formula  space group  system  method  remark  formation energy from the elements [eV atom⁻¹]
FeMn₂CSi  P4/mmm  -  LDA  doubtful: it includes the strain energy of another functional's geometry  -0.20
ordered SrHf₀.₅Ti₀.₅O₃  I4/m  -  PBE  -  -3.27
ordered InGa₀.₅Al₀.₅O₃  Cm  -  r2SCAN  doubtful: it includes the strain energy of another functional's geometry  -2.18
ordered Ga₀.₂₅Al₀.₇₅Te  I4̄2m  -  PBEsol  -  -0.11
Pt3Cd3AlAs  Pmm2  -  SevenNet-0 (machine-learned potential)  -  -0.34
ordered NbWSe₂.₅Te₁.₅  P3m1  -  MACE-MPA-0 (machine-learned potential)  doubtful: it includes the strain energy of another functional's geometry  -0.53
Zr3SiO8  P2/m  -  optB86b-vdW  doubtful: it includes the strain energy of another functional's geometry  -3.33
ordered Cd₀.₅Zn₀.₅In₂O₄  F4̄3m  -  PBEsol  -  -1.55
Hf3NbO8  Pmm2  -  PBE  doubtful: it includes the strain energy of another functional's geometry  -3.20
LaCo4Ni6Ge2  P4/nmm  -  PBE  -  -0.20
HfSnTe₄  -  isolated sheet  PBEsol  doubtful: it includes the strain energy of another functional's geometry  -0.38
RuFe3Si4  R3  -  PBE  -  -0.52
CsRbZrCl₆  F4̄3m  -  PBEsol  -  -2.04
NiAs-type IrSn  -  -  PET-OMAD-S (machine-learned potential)  -  -0.22
BiTeF  P6₃mc  -  PBE+D3(BJ)  -  -1.12
Ga₂B₄N₃P₃  P3m1  -  LDA  doubtful: it includes the strain energy of another functional's geometry  0.09